With DFT (r2SCAN), we obtain for EuPdAt₄O₁₂ (space group C2) a N(E_F) including spin-orbit coupling of 0.35 per eV per atom.